Computed values

Within PBE0-D3(BJ)/SMD//B3LYP-D4, scission of the Si-O bond of Si(CH2CH2CF3)(CH3)2-OSiH3 by water in aqueous medium, with Si(CH2CH2CF3)(CH3)2-OSiH3 a cluster model of a silylated oxide or low-k film (3 further explicit waters, in pure water, associative path) (remark: this method missed its lab check) is found to have a Δ‡G at 25 °C (greatest increase from the reactants or any preceding local minimum) of 149.7 kJ mol⁻¹ and a lg(k/s⁻¹) per bond from Eyring theory in pure H2O at 25 °C of -13.4.